Simulation summary

r²SCAN run on RuTl2Na3O6 (C2/m), 99Ru Mössbauer spectrum finished: Ru isomer shift δ (vs. Ru metal) = -0.26 mm/s, Ru quadrupole coupling constant = 0.41 mm/s, ruthenium electric field gradient (Vzz) = 5.25 ×10²¹ V/m², (Vxx − Vyy)/Vzz at the Ru site = 0.06
HSE06 run on Li14P2O3N6 (P-3) finished: calculated band-gap energy = 5.19 eV